ScOCl, substitutional iodine on the chlorine site in a sheet, substituted fraction x = 1/8 by rSCAN (remark: doubtful) -> ionisation energy 7.45 eV
monoclinic Pb7Se6Te(100) surface [C2/m, #12], 13.6 Å thick film by PBEsol -> ionisation energy 4.50 eV
rhombohedral ZnO(11-20) surface [R3m, #160], 6.4 Å thick film by PBEsol -> ionisation energy 6.09 eV; vs lab value: ZnO (P63mc): ionisation energy 7.4 eV
rhombohedral GeSi5(0001) surface [R32, #155], H-passivated thin film, t = 12.7 Å by r2SCAN -> ionisation energy 4.60 eV
rhombohedral BiSbSeTe2 [R-3m, #166], nanosheet, 2 layers thick by rev-vdW-DF2 -> ionisation energy 5.22 eV
monoclinic ScBr2I [C2/m, #12], nanosheet, 2 layers thick by HISS -> ionisation energy 7.89 eV
monoclinic Li2PbGeS3Se(010) surface [Cm, #8], 13.8 Å thick film by r2SCAN -> ionisation energy 5.31 eV
orthorhombic Zn2CdS3(110) surface [Cmc2_1, #36], 5.8 Å thick film by LDA -> ionisation energy 6.16 eV
Sc2Se3, sheet by TASK -> ionisation energy 6.91 eV
orthorhombic Ag2GeSTe2(010) surface [Cmc2_1, #36], 3.6 Å thick film by TM -> ionisation energy 5.24 eV
In5GaTeSe5, nanosheet by BEEF-vdW (remark: doubtful) -> ionisation energy 5.93 eV
SiBiTe3, nanosheet by optB86b-vdW -> ionisation energy 5.49 eV
hexagonal ZnMoN2(11-20) surface [P6_3/mmc, #194], 4.3 Å thick film by LDA -> ionisation energy 4.62 eV
cubic LiZrRhSn(110) surface [F-43m, #216], 4.5 Å thick film by r2SCAN -> ionisation energy 3.08 eV
monoclinic VSnPt2Se8 [C2/m, #12], nanosheet, 2 layers thick by HSE06 -> ionisation energy 5.67 eV
trigonal Zr2N2S(11-20) surface [P-3m1, #164], 3.6 Å thick film by PBEsol -> ionisation energy 4.70 eV
monoclinic TiSnS3Se [Pm, #6], nanosheet, 2 layers thick by r2SCAN+D3(BJ) (remark: doubtful) -> ionisation energy 6.30 eV
monoclinic ordered Ge0.4Si0.6(001) surface [C2/c, #15], H-passivated thin film, t = 9.3 Å by LDA -> ionisation energy 4.87 eV
tetragonal Na4UO5(001) surface [I4/m, #87], 6.9 Å thick film by PBEsol -> ionisation energy 3.97 eV
trigonal TlCdSbBr6(11-20) surface [P312, #149], 14.3 Å thick film by rev-vdW-DF2 -> ionisation energy 6.74 eV
antifluorite Mg2Ge(110) surface [Fm-3m, #225], 9.0 Å thick film by r2SCAN -> ionisation energy 3.94 eV
hexagonal Zn3Se2Te(10-10) surface [P6_3mc, #186], 7.1 Å thick film by PBEsol -> ionisation energy 5.20 eV
orthorhombic CsIO3(100) surface [Pmn2_1, #31], 13.1 Å thick film by HSE12s -> ionisation energy 7.01 eV
monoclinic In4GaAs4Sb(010) surface [Cm, #8], 8.6 Å thick film by HISS -> ionisation energy 5.45 eV